First-principles data

crystal; case; method; remark; ΔG at 25 °C from the lower to the upper of the two points defining the ωB97M-V barrier [kJ mol⁻¹]
Si–N bond cleavage by aqueous HF2⁻ in the silicon nitride cluster model SiF3-N(SiH3)2; 1 M etchant, 4 more waters treated explicitly, associative channel; B3LYP-D4/C-PCM; "this method missed its lab check; ωB97M-V's Si-N barriers are far below those from measured etch rates"; 31.9
HF-induced Si–O bond scission in Si(CH3)(OH)2–OSiH3 (low-k OSG cluster model) in water; no further explicit solvent waters, etchant at 1 M, associative pathway; B3LYP-D4/C-PCM; this method missed its lab check; 102.3
wet-chemical oxidation by aqueous ClO⁻ of the Si-H bond in SiF3-H; multistep oxidation in 1 M etchant with 3 extra explicit solvent waters; B3LYP-D4/C-PCM; "this method missed its lab check; only the oxidant's O transfer was searched, and its Cl transfer may be much faster"; 44.8
the aqueous cleavage of the Ga-As bond of Ga(OH)2(H2O)-AsH2 (a cluster model of GaAs) by HF; 2 further explicit waters, etchant at 1 mol/L, a path on which the metal first binds the new group; B3LYP-D4/C-PCM; "this method missed its lab check; the metal has fewer neighbors than in many solids, so may react far more easily than its film; the metal may hold too few waters; ωB97M-V's barriers on metals are below measured ones"; 70.2
the aqueous cleavage of the Si-O bond of Si(OH)3-OSi(CH3)3 (a cluster model of a silylated oxide or low-k film) by HF with H3O⁺; 3 further explicit waters, etchant at 1 mol/L, its parts already together, associative path; B3LYP-D4/C-PCM; this method missed its lab check; 70.7
the aqueous cleavage of the Sn-O bond of Sn(CH3)(OH)2-OSn(OH)2CH3 (a cluster model of a tin-oxo resist) by HF; 3 further explicit waters, etchant at 1 mol/L, a path on which the metal first binds the new group; B3LYP-D4/C-PCM; "this method missed its lab check; the metal has fewer neighbors than in many solids, so may react far more easily than its film; the metal may hold too few waters; ωB97M-V's barriers on metals are below measured ones; forms with a further bridge, which can be much lower, were left out"; 26.9
breaking of the Ti-O bond in a cluster model of TiO2, TiF3-OTi(OH)3, on reaction with F⁻ in the aqueous phase; 1 M etchant, 3 more waters treated explicitly, bond from the metal to the incoming group forms first; B3LYP-D4/C-PCM; "this method missed its lab check; the metal has fewer neighbors than in many solids, so may react far more easily than its film; the metal may hold too few waters; ωB97M-V's barriers on metals are below measured ones; forms with a further bridge, which can be much lower, were left out"; 34.6
Si-H bond scission in Si(SiH3)2(OH)-H by HF plus H3O⁺ in aqueous solution (model of silicon); 3 extra explicit H2O, [preassociated etchant] = 1 M, associative mechanism; B3LYP-D4/C-PCM; this method missed its lab check; 78.1
aqueous oxidation of the Si-H bond of Si-H on the dimer of a nine-atom cage cut from Si(100) and capped with H (a cluster model of silicon) by H2O2 with NH3; 3 extra explicit H2O, preassociated etchant at 1 mol/L, multistep oxidation; B3LYP-D4/C-PCM; this method missed its lab check; 107.5
the aqueous cleavage of the Si-Si bond of Si(OH)3-SiH(SiH3)2 (a cluster model of silicon) by HF; 3 further explicit waters, etchant at 1 mol/L, associative path; B3LYP-D4/C-PCM; this method missed its lab check; 82.9
hydrolysis by water of the Si-Si bond of SiF3-SiF3 in aqueous solution (cluster model of silicon); associative pathway in pure water, 3 extra explicit H2O; B3LYP-D4/C-PCM; this method missed its lab check; 45.3
aqueous Si-B bond cleavage of SiH2(OH)-BH3⁻ (boron-doped silicon cluster model) by NH2O⁻; adduct-free direct pathway, 1 M etchant, 3 added explicit waters; B3LYP-D4/C-PCM; "this method missed its lab check; continuum solvation is poor at so high a charge"; 119.4
the aqueous oxidation of the Si-Ge bond of SiH2(OH)-GeH3 (a cluster model of SiGe) by H2O2 with HF; 3 further explicit waters, etchant at 1 mol/L, its parts already together, multistep oxidation; B3LYP-D4/C-PCM; "this method missed its lab check; ωB97M-V's barriers for Ge and SiGe are far above those from measured etch rates"; 76.8
SiGe etching by aqueous HF2⁻ plus NH4⁺ (cluster Si(OH)3-GeH3, Si-Ge bond broken); 3 extra explicit H2O, [preassociated etchant] = 1 M, associative mechanism; B3LYP-D4/C-PCM; "this method missed its lab check; ωB97M-V's barriers for Ge and SiGe are far above those from measured etch rates"; 48.6
HF-assisted hydrolysis of the Si–O bond in the SiO2 cluster model Si(OH)2F-OSi(OH)3 in aqueous solution; 1 M etchant, 3 more waters treated explicitly, associative channel; B3LYP-D4/C-PCM; this method missed its lab check; 56.0
the aqueous cleavage of the Si-O bond of Si(C6H5)(OH)2-OSiH3 (a cluster model of a low-k film or a silane's monolayer) by HF2⁻; 3 further explicit waters, etchant at 1 mol/L, associative path; B3LYP-D4/C-PCM; this method missed its lab check; 57.0
aqueous Si–O cleavage of Si(OH)F2-OH by the H3PO4/H3O⁺ pair; 3 extra explicit H2O, [preassociated etchant] = 1 M, associative mechanism; B3LYP-D4/C-PCM; this method missed its lab check; 31.8